According to HSE06 (on a learned potential's structures, which DFT didn't relax again where its forces were small, with any size correction from that potential's own relaxations, and in HSE06's lattice), NaBaTiTaO6 (space group F-43m, cubic) (ion: Cu, by: interstitial, directions: 1) has a HSE06-calculated migration energy Em of Cu_i along the easiest route of 2.41 eV.
According to r2SCAN meta-GGA, ScW2B4 (space group Immm) has a formation energy per atom of -0.7 eV atom⁻¹.
At the HSE06 hybrid DFT level, Ge5Si11 (space group P1, triclinic) shows a formation energy per atom of 0.0 eV atom⁻¹.
At the r2SCAN+U level, La4MgFe2O12 (space group R-3) shows a V/N of 12 Å3/atom.